Calculated properties

| compound | space group | system | method | result |
|---|---|---|---|---|
| elemental rhodium | #225 | solute Mo on the (111) surface, unreconstructed stepped (332) surface, 12.3 Å wide terraces, close-packed B steps with triangular microfacets, decorated with one Mo adatom every 8.0 Å along the edge | DFT-PBEsol | height relative to the unrelaxed step edge -0.23 Å; signed horizontal distance from the ideal, unrelaxed step edge (downhill positive) 2.14 Å; shortest molybdenum-rhodium distance 2.44 Å |
| copper | #225 | solute Pb on the (111) surface, unreconstructed stepped (332) surface, 11.7 Å wide terraces, close-packed B steps with triangular microfacets, decorated with one Pb adatom every 7.6 Å along the edge | DFT-PBEsol | height relative to the unrelaxed step edge 0.23 Å; signed horizontal distance from the ideal, unrelaxed step edge (downhill positive) 2.35 Å; shortest lead-copper distance 2.72 Å |
| elemental ruthenium | #194 | solute W on the (0001) surface, non-reconstructed (01-19) vicinal with terraces of mean width 10.5 Å bounded alternately by A and B steps, W dopant on Ru sites in the edge row of the close-packed A step (square-faceted riser), line density 1 per 8.1 Å of step | DFT-PBEsol | height relative to the unrelaxed step edge -0.17 Å; signed horizontal distance from the ideal, unrelaxed step edge (downhill positive) -0.01 Å; shortest tungsten-ruthenium distance 2.50 Å |